Q: What does DD-PBE0 on HSE06 geometries give for a N-on-C substitution complexed with a Be-on-Si substitution in 4H-SiC (4H polytype, charge 0, spin 1/2, on the hexagonal site of C and the hexagonal site of Si, about Cs symmetry, nucleus: Si with 4 C at 1.86 to 1.89 Å, 1.86 Å from the atom with the most spin)?
A: The Voronoi spin population of the atom is 0.002 electrons.

Task: estimate the DD-PBE0 on HSE06 geometries result for a Ta-on-Hf substitution complexed with a Ba-on-Hf substitution in monoclinic HfO2 (charge 0, spin 1/2, about C1 symmetry, nucleus: Hf with 7 O at 2.03 to 2.23 Å, 2.16 Å from the atom with the most spin) (remark: this charge is never the stable one).
Answer: Voronoi spin population of the atom -0.007 electrons